{"formula": "Cs3La2ScSe6 (cesium lanthanum scandium selenide)", "sg": "No. 12", "xc": "r2SCAN+rVV10", "electron DOS effective mass [m0]": 1.3, "NC (300 K) [per cm³]": 3.9e+19, "energy of the next conduction band above the lowest one [eV]": 0.24, "effective mass of a hole (m*h) [m0]": 1.1, "hole DOS mass mdh [m0]": 1.8, "Nv at 300 K [per cm³]": 6.1e+19}
{"formula": "CsCdFe2Cl8", "sg": "P-1", "xc": "r2SCAN+U+rVV10", "minimum Fe–Cl interatomic distance [Å]": 2.18, "minimum Cd–Cl interatomic distance [Å]": 2.51, "minimum Cs–Cl interatomic distance [Å]": 3.57}
{"formula": "CrNiIr6", "sg": "P4/mmm", "case": "193Ir Mössbauer spectrum", "xc": "DFT-r2SCAN", "mean IS (vs. metallic Ir) [mm/s]": 0.53}
{"formula": "Nb-Ni-Ru compound NbNiRu", "sg": "No. 38", "xc": "DFT-r2SCAN", "remark": "metallic, and in good metals electrons carry most of the heat", "K/G": 2.58, "longitudinal acoustic velocity [km s⁻¹]": 6.05, "transverse acoustic velocity [km s⁻¹]": 3.06, "average sound speed v_avg [km s⁻¹]": 3.43, "Debye temperature [K]": 425, "glass limit of κ_lat [W/(m K)]": 1.2}
{"formula": "Pr-Mg-Pt compound PrMgPt", "sg": "No. 189", "xc": "DFT-r2SCAN", "ε″ (interband, 0.5 eV)": 76, "ε″ (interband, 0.75 eV)": 53, "ε″ (interband, 1 eV)": 38, "ε″ (interband, 1.25 eV)": 27, "ε″ (interband, 1.5 eV)": 17, "ε″ (interband, 2 eV)": 20}
{"formula": "Ca2Ir3CuSi4 (calcium iridium copper silicide)", "sg": "No. 115", "xc": "DFT-r2SCAN", "spectral width of the indefinite-permittivity range [eV]": 0.00, "interband ε2 averaged over 800–2500 nm": 48}
{"formula": "Y-Ir-Zn compound YIr4Zn8", "sg": "No. 139", "xc": "DFT-r2SCAN", "reflectance at 450 nm [%]": 40, "reflectance at 550 nm [%]": 39, "reflectance at 633 nm [%]": 54, "reflectance at 650 nm [%]": 56}
{"formula": "Sr-Ni compound Sr2Ni", "sg": "No. 62", "xc": "r2SCAN+rVV10", "average Bader volume per Sr atom [Å3]": 37.5, "average Bader volume per Ni atom [Å3]": 33.9}
{"formula": "Li-Rh-Pd-In compound LiRhPdIn", "sg": "No. 216", "xc": "DFT-r2SCAN", "average Bader volume per Li atom [Å3]": 3.1, "average Bader volume per Rh atom [Å3]": 20.8, "average Bader volume per Pd atom [Å3]": 20.2, "average Bader volume per In atom [Å3]": 15.9}
{"formula": "HfVRh4Zn2", "sg": "P4/mmm", "xc": "DFT-r2SCAN", "density of states at the Fermi energy [per eV per atom]": 0.42}
{"formula": "BaSn2Te3 (barium tin telluride)", "sg": "No. 26", "xc": "r2SCAN+rVV10", "mean net atomic charge of Ba from Bader analysis [e]": 1.36, "mean net atomic charge of Sn from Bader analysis [e]": 0.64, "mean net atomic charge of Te from Bader analysis [e]": -0.88}
{"formula": "NbNiP", "sg": "Pnma", "xc": "DFT-r2SCAN", "reflectance at 450 nm [%]": 49, "reflectance at 550 nm [%]": 49, "reflectance at 633 nm [%]": 50, "reflectance at 650 nm [%]": 50}